DFT results

## amorphous SiO2 with 1.4 free OH per nm², etch step (*O)3Si(OH) + HF(g) + H2O(g) → (*O)2SiF(OH) + *OH + H2O(g) (HF breaking the Si-O back bond, with H2O as the proton's relay), at the Si that starts bonded to O at 1.62, O at 1.63, O at 1.65 and O at 1.66 Å, whose 1.66 Å bond breaks, 1.45 nm² cell
transition-state theory on rev-vdW-DF2//r²SCAN+rVV10 results
remark: r2SCAN+rVV10 missed its lab check on barriers; one patch of a glass that a learned potential made; one site of one small amorphous model; the surface is metastable, as it has a lower form
log10 of the rate constant in s⁻¹ for reaction from the adsorbed state at 25 °C: 2.0
log10 of the rate constant in s⁻¹ for reaction from the adsorbed state at 250 °C: 6.2
log10 of the rate constant in s⁻¹ for reaction from the adsorbed state at 600 °C: 8.4

## otherwise clean Si₀.₅Ge₀.₅(001)-(2×1) coherently strained to Si (−2.0% strain), reaction NH* → N* + H* (decomposition of an adsorbed fragment; the group's H moves to a surface Ge atom that is two bonds from its site) bridging the two atoms of one dimer (Si and Si), periodic surface cell, 2.36 nm²
transition-state theory on HSE06-D3(BJ)//r²SCAN+rVV10 results
remark: r2SCAN+rVV10 missed its lab check on barriers; one random arrangement of the alloy
log k (base 10, s⁻¹), 400 °C: -2.8
log k (base 10, s⁻¹), 600 °C: 0.8
log k (base 10, s⁻¹), 800 °C: 3.1
log k (base 10, s⁻¹), 1000 °C: 4.7

## silicon (111) with a full monolayer of OH, one on each top-layer atom, etch step (*Si)3Si(OH) + HBr(g) → (*Si)3SiBr + H2O(g) (HBr replacing OH), supercell cross-section 1.15 nm²
transition-state theory on HSE06-D3(BJ)//r²SCAN+rVV10 with a ωB97M-V cluster correction results
remark: r2SCAN+rVV10 missed its lab check on barriers; a higher saddle may lie on the way; the saddle covers only a later part of the step
log10 of the rate constant in s⁻¹ for reaction from the adsorbed state at 25 °C: 2.2
log10 of the rate constant in s⁻¹ for reaction from the adsorbed state at 250 °C: 6.6
log10 of the rate constant in s⁻¹ for reaction from the adsorbed state at 600 °C: 8.9

## amorphous-phase Al₂O₃ with a clean, unfunctionalized surface, etch step *OH + *OH → *O + H2O(g) (H2O forming from OH and a neighbouring OH; once the site has reacted with 2 HCl), reactive O starting with H, Al, Al, Al neighbours at 0.97, 1.85, 1.88, 2.40 Å, losing its 0.97 Å bond, 1.11 nm² simulation cell
transition-state theory on rev-vdW-DF2//r²SCAN+rVV10 results
remark: not checked against measurements; one patch of a glass that a learned potential made; the initial surface may have a lower form; the products lie above the transition state
log10 of the first-order rate constant (s⁻¹) for crossing the reaction barrier at 25 °C: -10.9
log10 of the first-order rate constant (s⁻¹) for crossing the reaction barrier at 250 °C: -0.5
log10 of the first-order rate constant (s⁻¹) for crossing the reaction barrier at 600 °C: 5.0